First-principles data

| Compound | System | Functional | Remark | Result |
|---|---|---|---|---|
| fluorinated monoclinic ZrO₂(001) surface bearing 7.5 bridging F/nm², after 5.6 O/nm² were each substituted by 2 F | reaction O(surface) + 2 HF(g) → 2 F(surface) + H2O(g), surface unit cell of 1.07 nm² | r2SCAN+rVV10 | not checked against measurements | mean reaction energy (from zero up to this coverage) -1.58 eV; mean reaction energy (from 3.7 per nm² up to this coverage) -1.24 eV |
| the gas-phase ion-pair formation e⁻ + W(O)Et4 → WEt4⁺ (rearranged) + O⁻ + e⁻ | - | r2SCAN-D4//ωB97X-D3(BJ) | not checked against measurements | thermochemical threshold energy at 0 K 11.11 eV |
| F/Ge(100) at a coverage of 6.3 nm⁻² (substrate initially bare with p(2×2) buckled dimers) | recoil ejection of F from the surface, 1.28 nm² slab at 0 K, outermost F launched along the outward normal, 1 bond to substrate Ge | r2SCAN | this method missed its lab check on differences between elements' cohesive energies | frozen-atom removal energy (to take neutral F far away with every atom frozen) 4.65 eV |
| the reaction Si2Cl6* → 2 SiCl3* on Si-terminated CoSi2(111) precovered with 0.7 iPr-dad per nm² | 1.49 nm² cell, iPr-dad: 1,4-diisopropyl-1,4-diazabutadiene | RPBE//rev-vdW-DF2 | only an estimate, as no saddle converged; the reactant is unbound in this method, so this means little | activation barrier from the adsorbed reactant 2.37 eV |